Formula, Space group, System, Theory, Remark, Result
AlAsBSb, Pmm2, -, DFT (LDA), -, volume 20.0 Å³ per atom
SeTeW, P-6m2, -, vdW-DF2, -, volume 26.8 Å³ per atom
GeSiO4, C2/m, at 6 GPa, DFT (PBE), -, hole mass (harmonic mean over directions) 1.259 m_e
Ga2AlAs3, I-4m2, -, DFT (PBEsol), -, lattice constant a 4.011 Å; lattice constant c 16.98 Å; density 4.755 g/cm³; mean distance to the nearest neighbour 2.454 Å
Mo2O11SbTa, R3m, -, r²SCAN+rVV10, doubtful, mean electron mass 1.54 electron masses
ordered ZnSe0.5Te0.5, P3m1, (0001)-plane biaxial strain: +1%, PBEsol+D3, without LO-TO splitting, top optical phonon 233 cm⁻¹
ordered Ga0.25Al0.75P0.5As0.5, Pm, +0.8% strain applied along the [001] axis, GLLB-SC, doubtful, mean electron mass 0.31 electron masses
ordered Ga0.5Al0.5Se0.5S0.5, P3m1, "under biaxial strain of +2.4% in the (0001) plane, other dimensions fixed", PBE+D3(BJ), without LO-TO splitting, top optical phonon 460 cm⁻¹
ordered GaP0.5As0.25Sb0.25, Amm2, -, PET-OMat-S (machine-learned potential), -, lowest optical phonon at the zone centre (negative if imaginary) 47.29 cm⁻¹
vacancy-ordered double perovskite Rb2SnBr6, Fm-3m, -2.25% biaxial strain in the (001) plane, DFT (PBEsol), -, volume 32.6 Å³ per atom
C2Cr3Nb6Ni3, Imm2, -, DFT (PBE), -, volume 13.5 Å³ per atom
PbSSeSn, Pmm2, -4.5% strain applied along the [001] axis, DFT (LDA), -, volume 25.0 Å³ per atom